Formula  Space group  System  Theory  Strain normal to the (0001) plane [%]
beta-strontium cyanamide  -  -0.8% biaxial strain in the (0001) plane  DFT-PBEsol  0.534
layered LCO  -  -1.5% biaxial strain in the (0001) plane  DFT-PBEsol  1.035
YAlN2  P3m1  -3% biaxial strain in the (0001) plane  DFT-PBEsol  3.030
PdTe2  P-3m1  -1.2% biaxial strain in the (0001) plane  DFT-PBEsol  1.433
hcp lutetium  -  +1% biaxial strain in the (0001) plane  DFT-PBEsol  -0.467
IrAl3  P63/mmc  -3% biaxial strain in the (0001) plane  DFT-r2SCAN  0.930
graphite (C)  P63/mmc  +1% biaxial strain in the (0001) plane  rev-vdW-DF2  0.199
InAlN2  R-3m  +2% biaxial strain in the (0001) plane  DFT-PBEsol  -0.788
TiP-type zirconium monoarsenide  -  +1.2% biaxial strain in the (0001) plane  DFT-PBEsol  -1.100
α-titanium  P63/mmc  -0.8% biaxial strain in the (0001) plane  DFT-PBEsol  0.731
ZnGeN2 (zinc germanium nitride)  R-3m  -2.4% biaxial strain in the (0001) plane  DFT-PBEsol  1.083
rhombohedral antimony  -  -1% biaxial strain in the (0001) plane  DFT-PBEsol  1.113
wurtzite ZnO  P63mc  +1.6% biaxial strain in the (0001) plane  DFT-PBEsol  -1.642
O3-NaScO2  R-3m  +2% biaxial strain in the (0001) plane  DFT-PBEsol  -0.917
Rb2PtC2  P-3m1  +3% biaxial strain in the (0001) plane  DFT-PBEsol  -0.165
Y2C (diyttrium carbide)  R-3m  -3% biaxial strain in the (0001) plane  DFT-PBEsol  1.242